Computed values

1. the gas-phase reaction PtF2 → PtF + F: ωB97M-V//PBE0-D3(BJ) (remark: not checked against measurements; spin-orbit coupling is treated only roughly) reaction enthalpy at 298 K 413.6 kJ/mol
2. the gas-phase silylation Ga(C2H5)3 + Si2H6 → Ga(C2H5)2(SiH3) + SiH3CH2CH3: PBE0-D3(BJ)//ωB97X-D3(BJ) (remark: not checked against measurements) enthalpy of reaction at 298 K -27.5 kJ/mol
3. gas-phase addition Nb((CH3)3CN)(N(CH3)2)3 + SiH4 → NbH(SiH3NC(CH3)3)(N(CH3)2)3: PW6B95-D3(BJ)//ωB97X-D3(BJ) (remark: not checked against measurements) enthalpy of reaction at 298 K -9.7 kJ/mol
4. gas-phase reaction Al(CH3CH(CH3)O)(C2H5)2 → AlH(CH3CH(CH3)O)(C2H5) + C2H4: RPBE//PBE0-D3(BJ) (remark: the same calculation in ωB97M-V missed its lab check) reaction enthalpy at 298 K 96.4 kJ/mol